β-lithium stannate, mobile electrons | r2SCAN + SOC | S (600 K, doping 1e+18 cm⁻³) -482 μV K⁻¹ | S (600 K, doping 1e+19 cm⁻³) -287 μV K⁻¹ | S (600 K, doping 1e+20 cm⁻³) -117 μV K⁻¹
CaY3Mn4O12 (Pm), at 600 K | r2SCAN+U | median mean free path of heat-carrying phonons 9.7 nm | median group velocity of heat-carrying phonons 3.4 km/s | median lifetime of the phonons responsible for heat conduction 2.5 ps
hexagonal CrS4V (P-6m2), at 600 K | r2SCAN+rVV10 | median vg (heat carriers, highest-κ direction) 3.3 km/s | median τph (heat carriers, highest-κ direction) 8.0 ps
huntite-type YGa3(BO3)4 (R32), electrons | HSE06 + SOC | S (600 K, doping 1e+18 cm⁻³) -566 μV K⁻¹ | S (600 K, doping 1e+19 cm⁻³) -371 μV K⁻¹ | S (600 K, doping 1e+20 cm⁻³) -204 μV K⁻¹ | S (600 K, doping 1e+21 cm⁻³) -84 μV K⁻¹